Simulation summary

formula & symmetry & case & method & remark & result \\
\hline
(0001) surface of β-Si₃N₄ with NH₂ and NH coverages of 6.0 and 6.0 nm⁻² & - & C atom (in C9H24HfN3; bonded to 3 H and N; C-N 1.45 Å) of the adsorbed product of the step N-H* + Hf(NEtMe)4 → N-Hf(NEtMe)3* + HNEtMe, coverage 0.67 per nm² & HSE06 ΔSCF on r2SCAN+rVV10 geometries & not checked against measurements; the product may have lower forms & C 1s CLS referenced to C bonded to 3 H and N in free Hf(NMeEt)4, average of 4 like atoms -1.30 eV \\
oxygen vacancy near the a-ZrO₂/a-Al₂O₃ interface & - & 5.2 Å into the amorphous Al2O3 from interface 1 & HSE06 hybrid DFT & one site in one model; a metastable level; this method missed its lab check & Fermi level above the amorphous ZrO₂ VBM at which charge states +1 and 0 have equal formation energy 2.37 eV \\
elementary reaction ZrBr₄(ads) + AlI₃(ads) → AlBrI₃(ads) + ZrBr₃(ads) on the Al-terminated (110) surface of ZrAl₃ (D0_23) & - & - & harmonic transition-state theory on rev-vdW-DF2 & this method missed its lab check on barriers; further bonds break past the saddle & log₁₀(k_1/s⁻¹), forward step, per site with θ = 1 for each adsorbed reactant, T = 200 °C -3.5; log₁₀(k_1/s⁻¹), forward step, per site with θ = 1 for each adsorbed reactant, T = 300 °C -0.6; log₁₀(k_1/s⁻¹), forward step, per site with θ = 1 for each adsorbed reactant, T = 400 °C 1.5; 300 °C reverse rate constant per site at unit coverages, log10(k/s⁻¹) 12.3 \\
(101)-oriented alpha-cristobalite SiO₂ with 4.9 Q3 Si-OH surface sites per nm² & - & band of the C-C stretch of CH bonded to two C and Hf (mixed with the bend of CH bonded to two C and Hf; C-C stretch of CH3 bonded to C; the highest in wavenumber of 3 such; 2 modes per cell) at the reacting site after the step O-H* + Hf(MeCp)2Me(OMe) → O-Hf(MeCp)2(OMe)* + CH4, 1.6 nm² cell & DFT (PBEsol) & not checked against measurements; another conformer than in r2SCAN+rVV10; the product may have lower forms & IR intensity per cell from the dynamic dipole normal to the surface 1.3 km/mol \\
amorphous In-Ga-Zn oxide (In:Ga:Zn = 2:1:3) & - & Zn atom (bonded to 3 O; to 4 O without the defect; 1.89 Å from the defect) at an O vacancy (charge 0; the missing O was bonded to 3 In and 1 Zn; nearest metals Zn at 1.9 Å, In at 1.9 Å, In at 2.1 Å, In at 2.3 Å and Ga at 3.3 Å) & LAK on r2SCAN geometries & such values missed their lab check; a learned potential made the glass & ⁶⁷Zn C_Q 19.7 MHz \\
isolated slab of 6 cation layers cut parallel to the (100) plane of β-Ga₂O₃ (space group C2/m) & - & indexed on a 12.2 × 3.0 × 5.8 Å cell, 2×1 cell, bare, doped with 1 In for Ga per 35 Å² cell, dopants in the second cation layer & PBEsol on r2SCAN+rVV10 geometries & not checked against measurements & solution energy (taking up bixbyite In2O3 and giving off β-Ga2O3) 0.284 eV per In; ΔE_vac(doped) − ΔE_vac(undoped) with ΔE_vac taken as dopant-side face minus far face -0.14 eV \\
layered hexagonal AlN co-doped with 12.5 cat% Sr and 12.5 cat% Ti, held flat & - & stress-free, one quasi-random Al36Sr6Ti6N48 cell & r2SCAN+rVV10 & - & mean Bader net atomic charge on aluminum 2.50 e; mean Bader net atomic charge on titanium 2.05 e; mean Bader net atomic charge on strontium 1.40 e; mean Bader net atomic charge on nitrogen -2.31 e \\
RhAl & No. 221 & tin substitutional on aluminum & RPBE on r2SCAN geometries & not checked against measurements & solution energy of Sn relative to bulk Sn and bulk Al 2.24 eV \\
the reaction Ir(MeCp)(cod)* → Ir(cod)* + (MeCp)* on Ir(111) precovered with 1.2 (MeCp) per nm² & - & 1.61 nm² cell, cod: 1,5-cyclooctadiene & rev-vdW-DF2 & this method missed its lab check on clean surfaces' barriers; the path may rise further; only an estimate, as no saddle converged & E_a from the adsorbed reactant 1.33 eV \\
α-Al₂O₃(0001) (initially bare) at a coverage of 7.3 HF/nm² & - & removal of one surface atom as AlF3(g), 1.37 nm² cell & HSE06//r2SCAN+rVV10 & not checked against measurements; a rebuilt layer, which a real surface needn't reach; an upper bound & energy cost of removal at the easiest site found, with any ligands abstracted from the surface 3.44 eV \\
amorphous In-Ga oxide (In:Ga = 1:2) & - & O atom (bonded to 3 In; 3.58 Å from the defect) at an O vacancy (charge +2; the missing O was bonded to 2 In and 2 Ga; nearest metals Ga at 2.3 Å, In at 2.4 Å, Ga at 2.4 Å, In at 2.4 Å and Ga at 3.3 Å) & LAK on r2SCAN geometries & such values missed their lab check; a learned potential made the glass & electric quadrupole coupling constant C_Q of the O-17 nucleus 5.49 MHz \\
wurtzite ZnO & No. 186 & pair made of a gallium substitutional on zinc and a copper substitutional on zinc, charge +1, spin 1/2, about C1 symmetry, nucleus: O with 1 Cu at 1.91 Å and 3 Zn at 1.98 to 1.99 Å, 1.91 Å from the atom with the most spin & HSE06 hybrid DFT & - & integrated p spin density inside the atomic PAW sphere 0.076 electrons \\